First-principles data

The reaction Ca(Me2amd)2* + 2 H* (on O) → Ca vacancy holding 2 H + Ca(Me2amd)2(g) (Me2amd = N,N'-dimethylacetamidinate) at a top Ca atom (originally bonded to 5 O) on clean CaO(100) (surface unit cell of 1.37 nm²) was studied in RPBE//r2SCAN+rVV10 (remark: not checked against measurements; a state may be metastable), where its energy change on desorption of the etch product equals 1.11 eV. an isolated system of one neutral vanadium atom and one neutral technetium atom (lowest electronic state found, relative to the separated-atom limit) was studied in scalar-relativistic Hartree-Fock (remark: not checked against measurements), where its energy relative to the separated atoms at R = 0.6 Å equals 941.5 eV, its energy relative to the separated atoms at R = 0.7 Å equals 531.0 eV, its energy relative to the separated atoms at R = 0.8 Å equals 296.9 eV, its energy relative to the separated atoms at R = 0.9 Å equals 171.0 eV, its energy relative to the separated atoms at R = 1 Å equals 101.4 eV and its energy relative to the separated atoms at R = 1.1 Å equals 61.06 eV. S substituting for Ir at the metastable form of the coincidence interface of IrAl(110) with O-terminated α-quartz SiO2(0001) (substitutional on Ir (0.1 Å from the interface plane, one solute per 1.27 nm²), 10:6 commensurate cells, misorientation 0°, SiO2 strains 1.4% and -0.6%) was studied in DFT-r2SCAN (remark: not checked against measurements; an idealized interface, with no sites tried inside the SiO2; the partner has distorted; the clean interface may be only metastable; the host has moments that may be an artifact; the solute relaxes over 1 Å off that site), where its E_seg relative to a substitutional site in bulk IrAl (negative if bound) equals -4.48 eV. Within transition-state theory with Eckart tunneling on CCSD(T)//ωB97X-D3(BJ), the gas-phase abstraction Al(CH3)3 + H → Al(CH2)(CH3)2 + H2 (remark: this method's rates of abstraction were about tenfold off measurements) is found to have a log10 of the bimolecular rate constant in cm³/(molecule·s) at 100 °C (high-pressure limit) of -13.9, a log10 of the bimolecular rate constant in cm³/(molecule·s) at 200 °C (high-pressure limit) of -13.2, a log10 of the bimolecular rate constant in cm³/(molecule·s) at 300 °C (high-pressure limit) of -12.6 and a log10 of the bimolecular rate constant in cm³/(molecule·s) at 400 °C (high-pressure limit) of -12.2. An O atom (bonded to 2 Ga and 2 Zn; 2.69 Å from the defect) at an O vacancy (charge 0; the missing O was bonded to 1 In and 2 Ga; nearest metals In at 1.5 Å, Ga at 1.7 Å, Ga at 2.8 Å, Zn at 3.2 Å and Zn at 3.3 Å) in amorphous In-Ga-Zn oxide (In:Ga:Zn = 2:1:1) was studied in LAK on r2SCAN geometries (remark: such values missed their lab check; a learned potential made the glass), where its C_Q (e²qQ/h) of ¹⁷O equals -4.02 MHz. A substitutional Fe impurity at the Sn site (FeSn) in rutile stannic oxide (P42/mnm) (charge 0, spin 2, about D2h symmetry, nucleus: O with 2 Sn at 2.03 to 2.04 Å and 1 Fe at 2.06 Å, 2.06 Å from the atom with the most spin, mean of 2 alike) was studied in DFT-HSE06, where its isotropic hyperfine interaction with the oxygen-17 nucleus equals -20.0 MHz, its anisotropic part b of the ¹⁷O hyperfine interaction (A∥ = a_iso + 2b) equals -3.32 MHz, its CQ(¹⁷O) equals 6.29 MHz, its EFG asymmetry parameter η equals 0.17, its net unpaired spin inside the atomic Voronoi polyhedron equals 0.106 electrons and its s-projected spin magnetization within the atom's PAW sphere equals 0.010 electrons. Within r2SCAN+rVV10, the reaction Si-O + HBr → Si-Br + H-O of one molecule with one Si-O bond in Si32C16O48H32 model of organosilicate glass (SiCOH) in which one bridge in four is CH2 (for one 1.64 Å Si–O bond selected for low transition-state energy, attacked Si coordinated by 3 O and 1 C, leaving O by 2 Si, Si–O–Si angle 135°) (remark: this method missed its lab check on reaction energies; the glass is a bond-switching model) is found to have a net reaction energy E_rxn (reference: molecule in vacuum and empty glass matrix, negative values favorable) of 0.36 eV. Within DFT-HSE06, incorporated water (one molecule, as H2O or two hydroxyls) in amorphous In-Ga-Zn-O with [In]:[Ga]:[Zn] = 2:1:2 (at a site beside a void where it rests at charge 0 as two hydroxyls, with O bonded to Zn at 2.09 Å, In at 2.25 Å, In at 2.29 Å, and O bonded to Zn at 1.95 Å, In at 2.30 Å) (remark: a learned potential made the glass; not checked against measurements, and a related check on crystals missed; one site in one model) is found to have an E_2OH − E_molecule of -0.12 eV. Within binary-encounter-Bethe (BEB) theory on Hartree-Fock orbitals with an ωB97M-V threshold, gaseous Zn(OEt) (name: ethoxozinc) (remark: not checked against measurements) is found to have a k_ion (Maxwellian electrons, kBT = 2 eV) of 3.4e-16 m³/s, a k_ion (Maxwellian electrons, kBT = 3 eV) of 2.3e-15 m³/s, a k_ion (Maxwellian electrons, kBT = 5 eV) of 1.3e-14 m³/s and a k_ion (Maxwellian electrons, kBT = 10 eV) of 6.6e-14 m³/s. Within HSE06 (relaxed in HSE06), F on O's site in amorphous InGaZnO4 of low density (4.75 g/cm³) (at an O site originally bonded to Ga at 1.83 Å, Zn at 2.00 Å, In at 2.06 Å) (remark: a learned potential made the glass; not checked against measurements; one site in one model; includes a lasting rearrangement of the glass) is found to have a charge-state transition level (1+/1−) under the CBM of -0.01 eV. Within B2GP-PLYP-D3(BJ)//ωB97X-D3(BJ), the gas-phase dissociative ionization e⁻ + Co(CO)(NO) → Co(CO)⁺ + NO + 2 e⁻ (remark: not checked against measurements) is found to have a reaction threshold energy from thermochemistry at 0 K of 8.57 eV. polar orthorhombic (Pca21) Hf0.75Zr0.25O2 with Sc on 6.25% of the cation sites and compensating vacancies on 1.56% of the O sites (stress-free, one quasi-random Hf23Zr7Sc2O63 cell) was studied in DFT-PBEsol (remark: not checked against measurements), where its Hill average of the bulk modulus, KH equals 214 GPa and its Hill shear modulus, GH equals 104 GPa. Within PBEsol on HSE06 geometries, Cr on Hf's site in monoclinic HfO2 (P21/c) (charge 0, spin 1, about C1 symmetry) is found to have a total chromium spin population of 1.95 electrons, a total hafnium spin population of 0.03 electrons and a total oxygen spin population of 0.01 electrons. The reaction [C4H9S]* + MoO2Cl2 → Cl* + [C4H9S]MoO2Cl at a full inhibitor layer of butanethiol (bound by BuSH + OH* → C4H9S* + H2O; 3.0 per nm²), less one molecule per cell, on hydroxylated m-ZrO2(-111) surface (4.5 bridging OH/nm²) (1.33 nm² surface unit cell) was studied in optB88-vdW//r2SCAN+rVV10 (remark: not checked against measurements), where its reaction energy to the fully separated products, referenced to the separated reactants equals 0.23 eV. Within DFT-r2SCAN, N at the Σ13 (431)[-111] symmetric tilt grain boundary in bcc Mo (one solute atom per 1.01 nm²) (remark: this method missed its lab check) is found to have a minimum segregation energy over all sites, relative to an interstitial site in bulk Mo (negative if bound) of -1.66 eV. the gas-phase reaction SiH3N(C(CH3)(NCH3))(CH3) → HMe-amd + SiH2 (HMe-amd: N,N'-dimethylacetamidine) was studied in CCSD(T)//PBE0-D3(BJ) (remark: the same calculation in ωB97M-V missed its lab check on main-group barriers; the saddle lies below the separated products), where its ΔH‡(298 K), single step equals 146.8 kJ mol⁻¹.